| formula | system | theory | remark | shortest bond length O-Zr [Å] | longest bond length O-Zr [Å] | bond length O-Zr (to the adsorbate) [Å] |
|---|---|---|---|---|---|---|
| hydroxylated (-111) surface of monoclinic ZrO2 with 4.5 bridging OH groups per nm² | surface O atom (bonded to 3 Zr, and to Zr of the adsorbate; 1.0 Å below the adsorbate-free surface's top heavy atom) beside the adsorbed product of the step O-Zr(NMe2)3* + H2O → O-Zr(NMe2)2(OH)* + HNMe2 (earlier: Zr(NMe2)4 binds at O-H and loses NMe2 as HNMe2), coverage 0.75 per nm² | r²SCAN+rVV10 | the product may have lower forms | 2.20 | 2.32 | 2.20 |